Ca3VN3 (space group Cmcm), at 300 K / r2SCAN / κ_L,a: 6.6 W/(m·K) / lattice thermal conductivity along the b axis: 8.3 W/(m·K) / lattice thermal conductivity along the c axis: 9.8 W/(m·K)
double perovskite Sr2YSbO6, temp. 300 K / r2SCAN / κ_L,a: 3.2 W/(m·K) / lattice thermal conductivity along the b axis: 3.3 W/(m·K) / lattice thermal conductivity along the c axis: 3.4 W/(m·K)